HSE06 predicts that Ac2CCl2 (space group R-3m) has a computed band gap of 1.04 eV. r2SCAN+U gives CoBiSr₂O₆ (space group P-1) a computed band gap of 0.97 eV.